| Formula | Space group | System | Theory | Remark | Result |
|---|---|---|---|---|---|
| 4H-SiC | P63mc | vanadium (V, which isn't a vacancy) on Si's site next to interstitial C, 4H polytype, charge 0, spin 1/2, on the quasi-cubic site of Si, about Cs symmetry, nucleus: C with 3 Si at 1.85 to 1.86 Å and 1 V at 1.97 Å, 1.97 Å from the atom with the most spin, mean of 2 alike | HSE06 | - | ¹³C isotropic hyperfine parameter a_iso -13.3 MHz; b(¹³C) (where A∥ = a + 2b) 1.93 MHz; Voronoi spin population of the atom -0.003 electrons; s-projected spin magnetization within the atom's PAW sphere -0.002 electrons; PAW-sphere p spin population of the atom -0.011 electrons |
| amorphous In-Ga-Zn-O (In:Ga:Zn = 2:1:3) | - | In atom (bonded to 5 O; to 6 O without the defect; 2.44 Å from the defect) at an O vacancy (charge +2; the missing O was bonded to 3 In and 1 Zn; nearest metals In at 2.3 Å, In at 2.3 Å, In at 2.4 Å, Zn at 2.8 Å and Zn at 3.3 Å) | LAK on r²SCAN geometries | such values missed their lab check, which had only other elements; a learned potential made the glass | indium-115 quadrupolar coupling C_Q 212 MHz |
| Ta | #229 | zinc atoms randomly occupying tantalum lattice sites, 6.0 defects per 100 lattice sites | PBEsol | - | typical nearest-neighbour Zn–Zn separation 3.64 Å; typical d_NN(Zn→Ta) 2.80 Å; typical nearest-neighbour Ta–Ta separation 2.80 Å |
| Ta at the Σ5 (310)[001] symmetric tilt grain boundary in fcc Ir | - | substituting for Ir, 1.07 solute atoms per nm² | PBEsol + Landauer transport | the same calculation in r2SCAN missed its lab check on pure metals' clean boundaries; may not be converged | increase in resistance-area product over the clean boundary 0.052 fΩ m²; specific resistance 0.836 fΩ m²; average probability of electron reflection 63.2 %; area-normalized Landauer conductance 0.7563 ×10¹⁵ S/m² |
| wurtzite AlN | #186 | Li–Ca defect pair (Li_Al–Ca_Al), charge 0, spin 1/2, about C1 symmetry, nucleus: N with 1 N at 1.39 Å, 2 Al at 1.95 to 1.96 Å and 1 Li at 1.96 Å, 1.39 Å from the atom with the most spin | r²SCAN on HSE06 geometries | - | ¹⁴N quadrupole coupling constant e²qQ/h -4.33 MHz; Voronoi spin population of the atom 0.390 electrons |
| transition state for diffusion of F into the Si-terminated C49-TiSi2(021) surface | - | axes a < c < b, the most weakly bound atom of an adsorbed layer of 4.9 F atoms/nm² (4 per cell), with the others left on the surface, between its most stable site on the surface and that up to 2.37 Å deep | rev-vdW-DF2 | the real surface would probably be partly covered by its own adatoms; the saddle leads to a state with a displaced host atom | AIM atomic charge q_F -0.98 e |
| Ni2Si | Pnma | Pt migration by the vacancy mechanism, on Ni's site, paired with a vacancy of Ni, axes b < a < c | optB86b-vdW on r²SCAN geometries | not checked against measurements | impurity–vacancy binding energy (positive if attractive) 0.18 eV |
| oxygen vacancy (V_O) in the vicinity of the GeO2/Ge(001) interface | - | in a-GeO2 0.9 Å from interface 2, at a site bound to 2 Ge, Fermi energy at the Ge valence-band edge, against the isolated O2 molecule | HSE06 | one site in one model; not checked against measurements | defect formation energy E_f for q = +2 4.90 eV; defect formation energy E_f for q = +1 4.79 eV; defect formation energy E_f for q = 0 3.08 eV; defect formation energy E_f for q = -1 5.04 eV; defect formation energy E_f for q = -2 5.71 eV |
| SiO2(101) (α-cristobalite, 4.9 single silanols/nm²) | - | band of the O-H stretch of weakly hydrogen-bonded OH bonded to Si (the higher in wavenumber of 2 such; 2 modes per cell) at the reacting site before the step O-H* + Hf(OEt)4 → O-Hf(OEt)3* + EtOH, 1.6 nm² surface cell | rev-vdW-DF2 | not checked against measurements | infrared intensity per cell for polarization perpendicular to the surface 6.0 km/mol |
| single In_ad on bare, dimerized Si(100) (buckled, p(2×2)) | - | no reaction with the surface | HSE06+D3(BJ)//r²SCAN+rVV10 | the same calculation in r2SCAN+rVV10 missed its lab check | energy required to remove the adatom from the surface to vacuum as a free atom 2.68 eV |
| h-BN | - | Mg–Mg defect pair (Mg_B–Mg_B), at the measured lattice, charge -1, spin 1/2, about C1 symmetry, nucleus: Mg with 4 N at 1.92 to 2.27 Å, part of the defect, 1.92 Å from the atom with the most spin | HSE06 | this charge is never the stable one; the isotropic part lacks core polarization | ²⁵Mg isotropic hyperfine coupling constant 1.82 MHz; b(²⁵Mg) = (A∥ − a)/2 -1.62 MHz |
| aqueous-phase oxidation of Cd(OH)(H2O)2-TeH (a model cluster for CdTe) with H2O2 at the Cd-Te bond | - | extra explicit H2O: 3, etchant: 1 mol/L, reaction type: multistep oxidation | r²SCAN-D4/SMD//B3LYP-D4 | this method missed its lab check; the change with temperature is unreliable; B3LYP-D4 and ωB97M-V disagree, so the saddle may be misplaced; the metal has fewer neighbors than in many solids, so may react far more easily than its film; the metal may hold too few waters; ωB97M-V's barriers on metals are below measured ones | log10 k (Eyring, per bond, k in s⁻¹, 80 °C, 1 M etchant) 5.7 |